Calculated properties

compound & symmetry & case & theory & remark & result \\
\hline
CaFeOTe & P21/m & +2% biaxial strain in the (001) plane, other dimensions held & PET-OMat-S (machine-learned potential) & - & energy relative to the unstrained structure 7.443 meV atom⁻¹; average in-plane stress (σ_xx + σ_yy)/2 (tensile > 0) 2.545 GPa \\
CoAuAg₄Sn₆ & No. 164 & - & r²SCAN & - & DOS within ~0.4 eV of E_F 0.438 states/eV per atom \\
MgHgSn₂O₆ & No. 146 & - & MACE-MPA-0 (machine-learned potential) & without LO-TO splitting & highest optical phonon frequency at Γ 583 cm⁻¹ \\
Rh₇In & No. 225 & - & PET-OMat-S (machine-learned potential) & - & mean atomic volume 14.7 Å^3/atom \\
GeO & No. 64 & - & HSE06 & - & calculated band gap 2.86 eV \\
Ti₃IrCo₂ & No. 164 & uniaxial strain ε = +3% along [1-100] & PBEsol & - & DOS within ~0.4 eV of E_F 1.023 states/eV per atom; electron spin polarization in an energy window around E_F 9.28 %; maximum local spin moment 1.103 Bohr magnetons; energy relative to the unstrained structure 6.613 meV atom⁻¹; σ (uniaxial, tension positive) 4.774 GPa \\
ScMnPb & No. 129 & - & PBEsol & - & mean atomic volume 19.7 Å^3/atom \\
HfZr₃Si₂Ge₂ & No. 6 & with the lattice vectors of HfTi₃Si₂Ge₂ & r²SCAN & - & DOS within ~0.2 eV of E_F 0.202 states/eV per atom \\
BaAl₂Ga₂O₇ & No. 176 & pressurized to 4.5 GPa & optB88-vdW & - & calculated band gap 4.26 eV \\
PbSn₄HgSe₆ & No. 10 & +1% biaxial strain parallel to (010) & v2-sregTM & - & DOS within ~0.4 eV of E_F 0.220 states/eV per atom \\
HAlSO₅ & No. 15 & - & r²SCAN & - & electron band mass 0.49 mₑ \\
Nb₂Ta₂S₇Te & No. 6 & with the lattice vectors of Nb₂Re₂S₇Te & r²SCAN+D3(BJ) & - & mean nearest-neighbour (NN) spacing 2.461 angstrom; average distance from the Ta site to its 6 nearest neighbors 2.470 angstrom \\
La₄Zn₂Al & No. 166 & - & r²SCAN & - & mean atomic volume 28.9 Å^3/atom \\
FeCuGa₂ & No. 123 & uniaxial strain ε = +2.4% along [001] & PBEsol & - & magnetic moment per atom 0.40 Bohr magnetons per atom \\
Ru₂PtGa₃ & No. 123 & - & SevenNet-0 (machine-learned potential) & without LO-TO splitting & highest optical phonon frequency at Γ 205 cm⁻¹ \\
C₂H₁₂F₆N₂Si & No. 15 & - & HSE06+D3(BJ) & - & calculated minimum vertical band gap 9.100 eV \\